Formula & Symmetry & System & Functional & Remark & Result \\
\hline
Mg8N4HF3 & R-3m & - & r2SCAN meta-GGA & - & volume 11.0 Å³ per atom \\
Al6 As1 P3 Sb2 & P3m1, trigonal & neutral P antisite on the Al site (site 1 of 6), pure-element reservoirs, 48-atom supercell & TPSS & doubtful: it includes the strain energy of another functional's geometry & defect formation energy 1.32 eV \\
Mo1 Nb1 Se8 Ta2 & P-6m2, hexagonal & substitutional vanadium impurity at the Nb site, 1 of 4 replaced & rVV10 & - & density of states within about 0.4 eV of the Fermi level 0.497 states/eV per atom; spin polarisation near the Fermi level -2.88 %; net spin moment of the cell 3.711 μB; largest spin moment on one atom 1.285 μB \\
Cs3ReO5 & Cmcm & neutral O vacancy (site 1 of 3), 36-atom cell & HSE06 hybrid DFT & - & computed widest gap near the Fermi level 2.299 eV; computed gap between filled and empty levels 2.299 eV \\
SrRhZn & - & (100) film, about 9 Å thick (on the ordered crystal's own axes), with Ru for the outermost Rh & rVV10 & - & density of states within about 0.2 eV of the Fermi level 0.699 states/eV per atom; spin polarisation near the Fermi level 0.81 %; largest spin moment on one atom 0.560 μB \\
Y2PtAl & P4/mmm & (110) surface, 12.5 Å film & DFT (PBEsol) & - & computed band gap 0.00 eV \\
Co2 Fe1 Ni1 Se6 & R3, rhombohedral & substitutional Zn impurity at the Co site (site 1 of 2), 1 of 6 replaced & DFT (PBEsol) & - & density of states within about 0.4 eV of the Fermi level 0.699 states/eV per atom; spin polarisation near the Fermi level -9.07 %; net spin moment of the cell 3.874 μB; largest spin moment on one atom 1.226 μB \\
Sb2 Te5 & C2/m, monoclinic & nanosheet, 3 ML & rVV10 & - & cleavage energy 0.42 J/m² \\
F6 Li1 Ru1 & P312, trigonal & neutral H interstitial defect, supercell of 24 atoms & DFT (PBEsol) & - & computed gap between filled and empty levels 0.000 eV \\
Co2 Ir1 & P-3m1, trigonal & substitutional Ni impurity at the Co site (site 4 of 4), 12.5% Ni doping & DFT-LDA & not the ground state & density of states within about 0.4 eV of the Fermi level 1.270 states/eV per atom; spin polarisation near the Fermi level -18.15 %; net spin moment of the cell 12.26 μB; largest spin moment on one atom 1.658 μB \\
Bi3 S6 Sc1(010) surface & P2$_1$/m, monoclinic & 7.7 Å thick film & BLYP & - & ionization potential 5.19 eV \\
Ru1 Sn4 Zn1 & I4/mcm, tetragonal & neutral Sn antisite on the Zn site, supercell of 24 atoms & r2SCAN+SOC & - & density of states within about 0.4 eV of the Fermi level 0.375 states/eV per atom \\
Sr2IrPt3Ga4 & C222 & Sn substituting for Ga (site 3 of 3), 1 in 12 & HSE06 hybrid DFT & doubtful: it includes the strain energy of another functional's geometry & substitution energy 0.52 eV \\
In6AlP3As4 & Cm & S substituting for As (site 4 of 4), 1 in 12 & r2SCAN meta-GGA & - & density of states within about 0.4 eV of the Fermi level 0.372 states/eV per atom \\
La1 Mg1 Ni2 P2 & P-3m1, trigonal & - & r2SCAN+rVV10 & - & energy of formation -0.97 eV per atom \\
Ir2 Si1 Zr1 & Cmcm, orthorhombic & - & r2SCAN meta-GGA & - & energy of formation -1.01 eV per atom \\